Calculated properties

crystal	system	theory	result
transition state for gas-phase ligand exchange between HfCl4 and SiF4 to give HfCl3F and SiClF3	singlet PES	ωB97X-D3(BJ)	abs(ν_imag) 83 1/cm; Hirshfeld fragment charge (first reactant) 0.13 e
MoO2Br2 + PH3 → MoO2(PH2)Br + HBr protolysis transition state in the gas phase	singlet PES	ωB97X-D3(BJ)	abs(ν_imag) 632 1/cm; Hirshfeld fragment charge (first reactant) -0.09 e
the transition state of the gas-phase protolysis PtH(CH3)2Cp + H2 → PtH2(CH3)Cp + CH4	singlet path	ωB97X-D3(BJ)	abs(ν_imag) 933 1/cm; Pt–H bond length (additional bond between the reactants) 1.67 angstrom; Mayer bond order of the extra platinum–hydrogen bond connecting the two reactant fragments 0.36; Hirshfeld fragment charge (first reactant) -0.05 e
TaHI4 + H2 → TaH2I3 + HI protolysis transition state in the gas phase	singlet PES	ωB97X-D3(BJ)	abs(ν_imag) 568 1/cm; Hirshfeld fragment charge (first reactant) 0.02 e
transition state of the gas-phase silylation W((CH3)3CN)2(N(CH3)2)2 + SiH4 → W((CH3)3CN)2(N(CH3)2)(SiH3) + HN(CH3)2	singlet PES	ωB97X-D3(BJ)	abs(ν_imag) 554 1/cm; Hirshfeld fragment charge (first reactant) 0.39 e
transition state of the gas-phase ligand exchange Co(Me-amd)2 + Al(CH3)3 → Co(Me-amd)(CH3) + Al(Me-amd)(CH3)2	quartet path, step 1 of 2; Me-amd: N,N'-dimethylacetamidinate	ωB97X-D3(BJ)	abs(ν_imag) 98 1/cm; Co–Al bond length (additional bond between the reactants) 2.62 angstrom; Mayer bond order of the extra cobalt–aluminum bond connecting the two reactant fragments 0.16; Co–C bond length (additional bond between the reactants) 2.65 angstrom; Mayer bond order of the extra cobalt–carbon bond connecting the two reactant fragments 0.17; Hirshfeld fragment charge (first reactant) 0.22 e
transition state for the oxidative addition reaction IrH(PF3)3 + CH4 → IrH2(CH3)(PF3)3 in the gas phase	singlet PES	ωB97X-D3(BJ)	abs(ν_imag) 936 1/cm; Hirshfeld fragment charge (first reactant) -0.03 e
transition state for gas-phase ligand exchange between RhHCl2 and SiH4 to give RhH2Cl and SiH3Cl	singlet PES	ωB97X-D3(BJ)	abs(ν_imag) 221 1/cm; Rh–Si bond length (additional bond between the reactants) 2.39 angstrom; Mayer bond order of the extra rhodium–silicon bond connecting the two reactant fragments 0.71; Hirshfeld fragment charge (first reactant) -0.11 e
transition state of the gas-phase protolysis Ru(acac)2(CO)2 + N2H4 → Ru(NH2NH)(acac)(CO)2 + Hacac	singlet path; Hacac: acetylacetone (enol), acac: acetylacetonate	ωB97X-D3(BJ)	abs(ν_imag) 102 1/cm; Hirshfeld fragment charge (first reactant) 0.13 e
transition state of the gas-phase ligand exchange Ru(acac)2(CO)2 + Al(CH3)2Cl → Ru(acac)Cl(CO)2 + Al(acac)(CH3)2	singlet path, step 2 of 2; acac: acetylacetonate	ωB97X-D3(BJ)	abs(ν_imag) 55 1/cm; Hirshfeld fragment charge (first reactant) 0.24 e
transition state for the gas-phase silylation reaction Pt(CH3)2(CO)2 + Si2H6 → Pt(SiH3)(CH3)(CO)2 + SiH3CH3	singlet pathway, elementary step 2 of 2	ωB97X-D3(BJ)	abs(ν_imag) 292 1/cm; Pt–Si bond length (additional bond between the reactants) 2.51 angstrom; Mayer bond order of the extra platinum–silicon bond connecting the two reactant fragments 0.43; C–Si bond length (additional bond between the reactants) 2.78 angstrom; Mayer bond order of the extra carbon–silicon bond connecting the two reactant fragments 0.25; Hirshfeld fragment charge (first reactant) 0.16 e
the transition state of the gas-phase reaction CoCp(CO) + Si(OOH)(OSiH3)3 → CoH(OOSi(OSiH3)3)Cp(CO)	singlet path; second reactant: a molecular model of a hydroperoxide; surface modeled: silica	ωB97X-D3(BJ)	abs(ν_imag) 1185 1/cm; Hirshfeld fragment charge (first reactant) 0.15 e
the fourth transition state in the aqueous cleavage of the Si-N bond of Si(NH2)3-NHSiH3 (a cluster model of silicon nitride) by water (helped by H3PO4)	3 further explicit waters, etchant at 1 mol/L, associative path; at this point: H transfer	B3LYP-D4/C-PCM	magnitude of the unstable-mode frequency 883 1/cm
the transition state of the gas-phase addition MoO2(acac)2 + HCHO → Mo(HCOO)(acac)2(OH)	triplet path, step 1 of 2; acac: acetylacetonate	ωB97X-D3(BJ)	abs(ν_imag) 409 1/cm; O–C bond length (additional bond between the reactants) 1.87 angstrom; Mayer bond order of the extra oxygen–carbon bond connecting the two reactant fragments 0.33; Hirshfeld fragment charge (first reactant) 0.01 e; excess of spin-up over spin-down electrons on the first reactant's atoms 1.66